Pd2AgAl (P4/mmm) | GGA-PBEsol | density of states within about 0.2 eV of the Fermi level: 0.285 states/eV per atom | mean Fermi velocity: 8.629 10⁵ m/s | shear modulus (Hill average): 55.65 GPa | Young's modulus (Hill average): 149.5 GPa | elastic constant C11: 227.9 GPa | elastic constant C12: 109.5 GPa
tetragonal Mg₂YRu₂ (I4/mmm, #139) | GGA-PBEsol | density of states within about 0.2 eV of the Fermi level: 1.157 states/eV per atom | spin polarisation near the Fermi level: -36.89 % | shear modulus (Hill average): 13.10 GPa | Young's modulus (Hill average): 37.43 GPa | elastic constant C11: 91.18 GPa | elastic constant C12: 88.27 GPa
tetragonal LaAgAlSi₂ (I4mm, #107) | r²SCAN | density of states within about 0.2 eV of the Fermi level: 0.235 states/eV per atom | Drude plasma energy (mean over directions): 5.126 eV | Drude plasma energy (in the basal plane): 5.935 eV | Drude plasma energy (along c): 2.894 eV | resistivity times mean free path, ρλ (mean over directions): 18.52 10⁻¹⁶ Ω m² | resistivity times mean free path, ρλ (in the basal plane): 14.24 10⁻¹⁶ Ω m²
hexagonal MoVSe₄ (P6̄m2, #187), constrained to the MoVS₄ lattice | rMS-RPBEl | density of states within about 0.2 eV of the Fermi level: 0.175 states/eV per atom | spin polarisation near the Fermi level: -14.53 % | largest spin moment on one atom: 0.894 μB
Ga2NAs (P3m1), +1% biaxial strain in the (0001) plane, other dimensions held | SCAN | density of states within about 0.2 eV of the Fermi level: 0.119 states/eV per atom | energy relative to the unstrained cell: 2.511 meV/atom | mean in-plane stress, positive in tension: 1.862 GPa
tetragonal ScTa₂Ru₃ (P4/mmm, #123) | OFR2 | density of states within about 0.2 eV of the Fermi level: 0.696 states/eV per atom
tetragonal YScSe₂ (P4/mmm, #123) | LDA | density of states within about 0.2 eV of the Fermi level: 0.539 states/eV per atom | mean Fermi velocity: 6.932 10⁵ m/s
Ca2Au (Cmce), -1% uniaxial strain along [100] | LDA | density of states within about 0.2 eV of the Fermi level: 0.803 states/eV per atom
trigonal Mn₆N (P3̄1m, #162), (0001) in-plane biaxial strain of +0.8% | GGA-PBEsol | density of states within about 0.2 eV of the Fermi level: 1.065 states/eV per atom | energy relative to the unstrained cell: 2.125 meV/atom | mean in-plane stress, positive in tension: 4.238 GPa
rhombohedral Ca₂AuZn₃ (R3̄m, #166) | GGA-PBEsol | density of states within about 0.2 eV of the Fermi level: 0.514 states/eV per atom | shear modulus (Hill average): 31.68 GPa | Young's modulus (Hill average): 81.86 GPa | elastic constant C11: 107.8 GPa | elastic constant C12: 43.63 GPa | elastic constant C13: 43.96 GPa
2H-gold | HSE12s | density of states within about 0.2 eV of the Fermi level: 0.243 states/eV per atom | mean Fermi velocity: 15.75 10⁵ m/s
tetragonal TiAuAg₂ (I4/mmm, #139) | AM05+SOC | density of states within about 0.2 eV of the Fermi level: 0.876 states/eV per atom | largest spin moment on one atom: 0.159 μB | largest orbital moment on one atom, in size: 0.015 μB
tetragonal Ta₃W₂Ru (P4/mmm, #123) | WC | density of states within about 0.2 eV of the Fermi level: 0.537 states/eV per atom
Sr2Mg2PdPtSi4 (C222), +2.25% biaxial strain in the (100) plane | WC | density of states within about 0.2 eV of the Fermi level: 0.338 states/eV per atom
trigonal Hf₃S₃Se₂Te (P3m1, #156), (0001) in-plane biaxial strain of +1.5% | rVV10 | density of states within about 0.2 eV of the Fermi level: 0.198 states/eV per atom | energy relative to the unstrained cell: 4.352 meV/atom | mean in-plane stress, positive in tension: 1.886 GPa
LaSn2Ge2 (P-3m1) | HSE06 | density of states within about 0.2 eV of the Fermi level: 0.514 states/eV per atom
tetragonal RbF₂ (I4/mmm, #139), ε_[100] = +1%, uniaxial | AM05 | density of states within about 0.2 eV of the Fermi level: 1.450 states/eV per atom | mean Fermi velocity: 1.118 10⁵ m/s | energy relative to the unstrained cell: 0.104 meV/atom | uniaxial stress, positive in tension: 0.347 GPa
tetragonal Ti₃TaIn₂ (P4/mmm, #123), P = 7.5 GPa | LAK | density of states within about 0.2 eV of the Fermi level: 0.560 states/eV per atom
orthorhombic Nb₂VB₄ (Immm, #71) | GGA-PBEsol | density of states within about 0.2 eV of the Fermi level: 0.370 states/eV per atom | shear modulus (Hill average): 213.0 GPa | Young's modulus (Hill average): 510.6 GPa | Poisson's ratio (Hill average): 0.199 | longitudinal speed of sound in a polycrystal: 9.119 km/s | transverse speed of sound in a polycrystal: 5.591 km/s
tetragonal V₂Mn₃Al (P4/mmm, #123) | PBEsol+SOC (remark: doubtful) | density of states within about 0.2 eV of the Fermi level: 0.801 states/eV per atom | largest spin moment on one atom: 2.092 μB | largest orbital moment on one atom, in size: 0.023 μB
tetragonal La₃AuCu₂ (P4/mmm, #123) | LDA (remark: doubtful) | density of states within about 0.2 eV of the Fermi level: 0.959 states/eV per atom
cubic Y₃InN (Pm3̄m, #221), (001) in-plane biaxial strain of +2.25% | HSE06 | density of states within about 0.2 eV of the Fermi level: 0.369 states/eV per atom | energy relative to the unstrained cell: 13.60 meV/atom | mean in-plane stress, positive in tension: 4.169 GPa
cubic Gd₃YO (Pm3̄m, #221), P = 0.5 GPa | HSE06 | density of states within about 0.2 eV of the Fermi level: 0.482 states/eV per atom | spin polarisation near the Fermi level: 35.82 % | largest spin moment on one atom: 7.189 μB
tetragonal RuCu₄ (I4/mmm, #139) | SG4 | density of states within about 0.2 eV of the Fermi level: 0.680 states/eV per atom
orthorhombic WCoPt (Imm2, #44) | GGA-PBEsol | density of states within about 0.2 eV of the Fermi level: 0.782 states/eV per atom | mean Fermi velocity: 3.983 10⁵ m/s | shear modulus (Hill average): 136.3 GPa | Young's modulus (Hill average): 356.6 GPa | Poisson's ratio (Hill average): 0.308 | longitudinal speed of sound in a polycrystal: 5.227 km/s
CaCuO2 (P4/mmm), -1% uniaxial strain along [100] | MS-PBEl | density of states within about 0.2 eV of the Fermi level: 0.172 states/eV per atom | mean Fermi velocity: 6.911 10⁵ m/s | energy relative to the unstrained cell: 1.040 meV/atom | uniaxial stress, positive in tension: -2.316 GPa
BaIrRhC2 (I-4m2), on the lattice of BaIrRhB2 | r2SCAN-L | density of states within about 0.2 eV of the Fermi level: 0.302 states/eV per atom
tetragonal SrMgPt₂Sn (I4̄m2, #119) | GAM | density of states within about 0.2 eV of the Fermi level: 0.449 states/eV per atom
cubic Be₂Zn (Fd3̄m, #227) | LDA | density of states within about 0.2 eV of the Fermi level: 0.122 states/eV per atom | shear modulus (Hill average): 88.56 GPa | Young's modulus (Hill average): 216.3 GPa | elastic constant C11: 239.3 GPa | elastic constant C12: 74.35 GPa | elastic constant C44: 92.88 GPa
hexagonal AuB₃ (P6̄m2, #187), constrained to the IrB₃ lattice | r2SCAN+SOC | density of states within about 0.2 eV of the Fermi level: 0.054 states/eV per atom
cubic Ni₃Pb (Pm3̄m, #221) | HISS | density of states within about 0.2 eV of the Fermi level: 0.312 states/eV per atom | mean Fermi velocity: 2.949 10⁵ m/s
orthorhombic MoRh₂ (Immm, #71) | WC | density of states within about 0.2 eV of the Fermi level: 1.095 states/eV per atom | mean Fermi velocity: 3.809 10⁵ m/s